r2SCAN gives WNb2C3 (P-3m1) (+1% biaxial strain in the (0001) plane) a D(E) averaged from about 0.2 eV below to about 0.2 eV above EF of 0.396 states/eV per atom.
PBE predicts that SiSn (F-43m) has a density ρ of 4.363 g/cm^3, a mean distance to the closest neighbouring atom of 2.628 Å, a unit-cell edge length a of 6.068 Å and a minimum distance from Sn to any other atom of 2.628 Å.